Simulation summary

Q: What does r2SCAN+rVV10 give for Sc2Te2Se (R-3m)?
A: The average volume per atom is 27.5 A^3/atom.

Task: estimate the r2SCAN result for Pa2TcGa (Fm-3m).
Answer: average volume per atom 20.9 A^3/atom

Q: What does r2SCAN give for Mo3CrRh11Pt (Amm2)?
A: The average volume per atom is 14.0 A^3/atom.

Q: What does r2SCAN give for BiMn2Te (Pnma, No. 62)?
A: The average volume per atom is 24.4 A^3/atom.

Q: What does r2SCAN+rVV10 give for PtNiZnMgS4 (Pm, No. 6)?
A: The average volume per atom is 17.7 A^3/atom.

Task: estimate the r2SCAN result for Mg2AgF6 (C2/m, No. 12).
Answer: average volume per atom 12.1 A^3/atom

Q: What does r2SCAN+rVV10 give for InGa3S6 (Cm)?
A: The average volume per atom is 21.1 A^3/atom.

Task: estimate the r2SCAN result for YMnAl4 (F-43m).
Answer: average volume per atom 18.4 A^3/atom

Task: estimate the r2SCAN+rVV10 result for Be4SnS4 (Pm) (no spin).
Answer: average volume per atom 16.1 A^3/atom

Q: What does r2SCAN give for Fe3VScLu (R3m, No. 160)?
A: The average volume per atom is 15.9 A^3/atom.

Task: estimate the r2SCAN result for Mo2TiN4 (Pbcn, No. 60).
Answer: average volume per atom 10.4 A^3/atom

Q: What does r2SCAN+rVV10 give for GeMo2O7 (P2_1, No. 4)?
A: The average volume per atom is 10.6 A^3/atom.

Q: What does r2SCAN+rVV10 give for GeIr2O7 (P42/mnm)?
A: The average volume per atom is 10.6 A^3/atom.

Q: What does r2SCAN give for NiRb2Se3 (C2/m, No. 12)?
A: The average volume per atom is 30.9 A^3/atom.

Q: What does r2SCAN+rVV10 give for B11O3S9 (P3, No. 143)?
A: The average volume per atom is 13.2 A^3/atom.

Q: What does r2SCAN give for WZrNiN4 (Imma, No. 74)?
A: The average volume per atom is 11.8 A^3/atom.

Task: estimate the r2SCAN+rVV10 result for Zn3RhAs3 (Pca2_1, No. 29).
Answer: average volume per atom 17.8 A^3/atom

Q: What does r2SCAN give for ZrSrBaO4 (Pbcm, No. 57)?
A: The average volume per atom is 16.2 A^3/atom.

Task: estimate the r2SCAN+rVV10 result for SbAsS3 (P2_1/c, No. 14).
Answer: average volume per atom 25.1 A^3/atom

Task: estimate the r2SCAN+rVV10 result for CrGeV2O6 (R3).
Answer: average volume per atom 9.8 A^3/atom

Task: estimate the r2SCAN result for MoNbZrN5 (Pnma, No. 62).
Answer: average volume per atom 12.8 A^3/atom

Q: What does r2SCAN+U give for MgTiB2O6 (R-3, No. 148)?
A: The average volume per atom is 9.1 A^3/atom.

Q: What does r2SCAN+rVV10 give for Mg2Ti2Se5 (P21/m)?
A: The average volume per atom is 21.0 A^3/atom.

Task: estimate the r2SCAN+rVV10 result for HfLi2TeO6 (R3, No. 146).
Answer: average volume per atom 11.2 A^3/atom

Task: estimate the r2SCAN+rVV10 result for Sc3BiO6 (Pc, No. 7).
Answer: average volume per atom 12.3 A^3/atom

Task: estimate the r2SCAN result for MnTi7C8 (Fm-3m, No. 225).
Answer: average volume per atom 10.0 A^3/atom

Task: estimate the r2SCAN result for RuZrSe (F-43m, No. 216).
Answer: average volume per atom 18.7 A^3/atom

Q: What does r2SCAN give for GaBa2O3 (P2_1, No. 4)?
A: The average volume per atom is 20.0 A^3/atom.

Q: What does r2SCAN give for WSnRaO6 (P4_1, No. 76)?
A: The average volume per atom is 14.9 A^3/atom.

Q: What does r2SCAN+rVV10 give for RbMgScF6 (Imma) (no spin)?
A: The average volume per atom is 15.8 A^3/atom.

Q: What does r2SCAN+rVV10 give for MgNdTe3 (Pbcm, No. 57) (NM calculation)?
A: The average volume per atom is 29.3 A^3/atom.

Q: What does PBEsol give for CuCo2Y (R-3m, No. 166)?
A: The average volume per atom is 14.2 A^3/atom.